formula	symmetry	case	theory	theoretical smallest valence-to-conduction band gap at the same k-point [eV]
CaCO3	P-1	(001) surface, 18.7 Å film	HISS	7.126